DFT results

Calculations on C2/c SrGeO3(11-1) on P4/ncc Sr3SiO5(100) with r2SCAN+rVV10 yield a work of interfacial separation of 1.18 J m⁻², a shortest film–substrate distance of 2.38 Å and a potential step due to the interface dipole of 2.20 eV. With r2SCAN+rVV10, we obtain for a lead selenide (100) (Fm-3m)/ScAlN2(010) (Pmc2_1) [wurtzite (10-10)] junction a work of interfacial separation of 1.24 J m⁻², a shortest film–substrate distance of 2.37 Å and a potential step due to the interface dipole of 1.34 eV. With r2SCAN+rVV10, we obtain for a Nb5N6(10-10) (P6_3/mcm)/lanthanum antimonide (100) (Fm-3m) junction a work of interfacial separation of 2.28 J m⁻², a shortest film–substrate distance of 2.57 Å and a work function of the film minus that of the substrate of -0.29 eV. Calculations on the calcium(001)/tantalum hemicarbide (01−12) (anti-CdI2 type) interface with r2SCAN+rVV10 yield a work of separation (WoS) of 1.99 J m⁻², an adhesion energy W_ad (capped at twice the metal's surface energy) of 1.10 J m⁻², an angle of contact of 0 ° and a film–substrate separation of 2.05 Å. With r2SCAN+rVV10, we obtain for I4/mmm La2BiO2(101) on C2/m NbSb2(001) a work of interfacial separation of 1.40 J m⁻², a shortest film–substrate distance of 1.98 Å and a work function of the film minus that of the substrate of -0.50 eV. With r2SCAN+rVV10, we obtain for a Ti2AlC(0001) (P6_3/mmc)/Zr3Ge(110) (P4_2/n) junction a work of interfacial separation of 3.59 J m⁻², a shortest film–substrate distance of 2.75 Å and a work function of the film minus that of the substrate of 0.60 eV. With r2SCAN+rVV10, we obtain for a NbIr(101) (P4/mmm)/MgMoN2(0001) (P6_3/mmc) junction (remark: this method failed a lab check: work of separation) a work of interfacial separation of 2.67 J m⁻². Calculations on a nickel antimonide (10-10) (P6_3/mmc)/dicalcium silicate (010) (Pnma) junction with r2SCAN+rVV10 (remark: this method failed a lab check: work of separation) yield a work of interfacial separation of 0.72 J m⁻².